The (110) facet of orthorhombic Al1 As1 Ga1 Sb1 (Pmc21, #26) (14.4 Å film) was studied in HSE, where its electron affinity equals 3.77 eV.
A Li substitutional on Ga in tetragonal Ca1 Ga1 Zn3 (I4mm, #107) (1 in 5) was studied in SOGGA, where its DOS near E_F (about ±0.4 eV) equals 0.432 states/eV per atom.
The (110) facet of tetragonal Cu1 Pd2 V1 (P4/mmm, #123) (9.6 Å film) was studied in GGA-PBEsol, where its DOS near E_F (about ±0.2 eV) equals 0.835 states/eV per atom.
Within PET-MAD-S 1.6+D3(BJ) (machine-learned potential), an In substitutional on Pb in trigonal Ga1 Li1 O6 Pb2 (P-31m, #162) (1 in 6) is found to have a substitution energy E_sub of -0.94 eV.